DFT results

DFT (r2SCAN) gives Hf3Sb (Pm-3n) a formation energy of -0.29 eV per atom. LAK predicts that AgAl2AuO4 (P-6m2) (SL with (m, n) = (1, 1)) has a formation energy of -2.19 eV per atom.